Computed values

Compound & Symmetry & Method & HSE06 birefringence & Index of refraction calculated with HSE06 & measured \\
\hline
hexagonal GaN (gallium mononitride) & #185 & HSE06, on the structure from r2SCAN, of the electrons alone, at long wavelengths & 0.167 & 2.016 & GaN (wurtzite, P63mc): refractive index 2.4 (at 555 nm, 300 K) \\
GaSb (gallium(III) antimonide) & - & HSE06, on the structure from r2SCAN+rVV10, of the electrons alone, at long wavelengths & 0.000 & 3.703 & refractive index 3.82 (zincblende, at 1708 nm) \\
GdBiFe2O6 & Pmc21 & HSE06, on the structure from r2SCAN, of the electrons alone, at long wavelengths & 0.046 & 2.434 & - \\
cubic SnO (tin(II) oxide) & #198 & HSE06, on the structure from r2SCAN+rVV10, of the electrons alone, at long wavelengths & 0.000 & 2.613 & SnO (P4/nmm): refractive index 2.78 (at 589 nm) \\
trigonal In$_{2}$Se$_{3}$ (indium sesquiselenide) & #164 & HSE06, on the structure from r2SCAN+rVV10, of the electrons alone, at long wavelengths & 0.431 & 2.893 & - \\
K3V5O14 & P31m & HSE06, on the structure from r2SCAN, of the electrons alone, at long wavelengths & 0.401 & 1.931 & - \\
orthorhombic ZrGd$_{2}$O$_{5}$ & #63 & HSE06, on the structure from r2SCAN, of the electrons alone, at long wavelengths & 0.046 & 1.882 & - \\
hexagonal ordered Sn$_{0.5}$Ge$_{0.5}$Te & #186 & HSE06, on the structure from r2SCAN+rVV10, of the electrons alone, at long wavelengths & 0.051 & 4.698 & - \\